Simulation summary

Compound	Space group	System	Method	Calculated bandgap [eV]	experiment
LiCoAs	No. 129	(001) surface plane, 18.2 Å film	GGA-PBE	0.00	-
Au4PbGe	No. 119	-	r²SCANh	0.00	-
YGaIn4N6	No. 164	-	GGA-PBEsol	0.60	-
MoSeTe	No. 164	-	HSE06@PBE	0.90	-
wurtzite ZnSe	No. 186	(11-20) surface plane, 7.9 Å film	GGA-PBEsol	2.17	bulk ZnSe (wurtzite, P63mc): band gap = 2.8 eV
Li4Ag2PbBi	No. 160	-	r²SCAN+SOC	0.00	-
KNO3 phase IV	Pnma	(010) surface, 5.3 Å film	LDA	3.37	-
ordered In0.5Ga0.5P0.5As0.5	No. 160	(11-20) surface plane, 12.4 Å film	HSE06@PBE	1.53	-
SrCd2As2	No. 164	(10-11) surface plane, 3.4 Å film	HSE06@PBE	1.38	-
PbZrS3	No. 62	-	HSE06@PBE	1.87	-
HfSiO4	No. 141	(110) surface plane, 7.0 Å film	HSE06@PBE	6.08	bulk HfSiO4 (amorphous): band gap = 6.0 eV
FeB-type YNi	No. 62	(010) surface plane, 6.1 Å film	revPBE	0.00	-